## TaNbTeSe7 [No. 1]
PBEsol results
DOS within ~0.4 eV of E_F: 0.284 states/eV per atom
E_mix (ref. TaNbTe8 and TaNbSe8, both P422): 2.706 meV per atom

## WSiC2 [P-4m2]
r²SCAN results
DOS within ~0.4 eV of E_F: 0.605 states/eV per atom

## SnSiGe2 [No. 160]
PBE results
DOS within ~0.4 eV of E_F: 0.090 states/eV per atom

## Ni2AlSb [No. 31]
r²SCAN results
DOS within ~0.4 eV of E_F: 0.323 states/eV per atom

## Re2C [No. 194]
PBE results
DOS within ~0.4 eV of E_F: 0.264 states/eV per atom

## silicon carbide [No. 8]
WC results
remark: doubtful
DOS within ~0.4 eV of E_F: 0.127 states/eV per atom

## Sn3Ge [P-4m2]
PBEsol results
DOS within ~0.4 eV of E_F: 0.106 states/eV per atom
alloy formation energy referenced to the Fd-3m phases of germanium and tin: 32.52 meV per atom

## CsK2Na [No. 123]
SCAN results
DOS within ~0.4 eV of E_F: 0.815 states/eV per atom

## SnGeSi [No. 164], point defect P(Si), 1 out of 8
PBEsol results
DOS within ~0.4 eV of E_F: 0.155 states/eV per atom

## HfZrSe4 [No. 166]
PBE results
DOS within ~0.4 eV of E_F: 0.331 states/eV per atom

## Li2Mg3As2S [No. 123]
AM05 results
DOS within ~0.4 eV of E_F: 0.184 states/eV per atom

## HfNb5N6 [No. 12]
optB88-vdW results
DOS within ~0.4 eV of E_F: 0.374 states/eV per atom

## Ti3PdSi4 [Pm]
LDA results
DOS within ~0.4 eV of E_F: 0.637 states/eV per atom

## PtSeTe [No. 156], point defect Al(Pt), 1 out of 9
PBE+D3(BJ) results
DOS within ~0.4 eV of E_F: 0.326 states/eV per atom

## TaSeS, sheet
r²SCAN results
remark: doubtful
DOS within ~0.4 eV of E_F: 0.609 states/eV per atom

## ScTaB4 [No. 47], point defect Nb(Sc), 1 out of 4
PBEsol results
DOS within ~0.4 eV of E_F: 0.177 states/eV per atom

## PdSbSe [No. 198], point defect N(i)^{0}, supercell size: 24 atoms
AM05 results
DOS within ~0.4 eV of E_F: 0.410 states/eV per atom

## ZrN [Cmcm], neutral N vacancy, under +2.25% of biaxial strain in the (10-10) plane, 32-atom cell
LAK results
DOS within ~0.4 eV of E_F: 0.322 states/eV per atom

## Co3Ru [No. 221]
PBE results
DOS within ~0.4 eV of E_F: 1.620 states/eV per atom
spin polarization near the Fermi level: -3.97 %
Voigt–Reuss–Hill shear modulus: 119.4 GPa
Young's modulus E in the Hill approximation: 301.1 GPa
max. Γ phonon freq. (computed cell): 223.5 1/cm
maximum local spin moment: 1.033 Bohr magnetons

## shandite-type Rh3Pb2Se2, point defect Al(Pb) (6-fold site), 1 out of 8
r²SCAN results
DOS within ~0.4 eV of E_F: 0.431 states/eV per atom

## Pd2PtCo3O6 [No. 12]
LDA+U results
DOS within ~0.4 eV of E_F: 0.176 states/eV per atom

## Zr2Sn2S4Te3Se, 2D sheet
PBEsol results
DOS within ~0.4 eV of E_F: 0.293 states/eV per atom
mixing energy relative to isostructural ZrSnS2Se2 and ZrSnS2Te2 sheets: 0.537 meV per atom

## Li7Pb2 [Cmmm]
PBE results
DOS within ~0.4 eV of E_F: 0.205 states/eV per atom

## gadolinium dodecaboride [No. 225]
r²SCAN+rVV10 results
DOS within ~0.4 eV of E_F: 0.076 states/eV per atom
spin polarization near the Fermi level: -9.17 %
maximum local spin moment: 6.729 Bohr magnetons